1. a-InGaZnO$_4$ obtained at a quenching rate of 270 K ps⁻¹, Ga atom (neighbours O at 1.84, 1.86, 1.87 and 1.97 Å; nearest metal Zn at 2.90 Å; 1.86 Å from the defect) at an O vacancy (charge +1; the missing O was bonded to 2 In, 1 Ga and 1 Zn; nearest metals Ga at 1.9 Å, Zn at 2.0 Å, In at 2.2 Å, In at 2.3 Å and In at 3.7 Å): HSE06 on r2SCAN geometries (remark: a learned potential made the glass; it may ionize in a larger cell; this form is never the stable one in HSE06) local s spin magnetization inside the PAW sphere 0.012 electrons, p spin population ρ$_p$ inside the atom's PAW sphere 0.011 electrons, on-site d spin population (PAW sphere) 0.005 electrons